First-principles data

Q: What does SevenNet-0 (machine-learned potential) give for FeRu₃Al₁₂ (Amm2, orthorhombic) (biaxially strained by -2.25% in the (001) plane, cell otherwise fixed)?
A: The energy relative to the unstrained cell is 10.62 meV/atom and the mean in-plane stress, positive in tension is -4.988 GPa.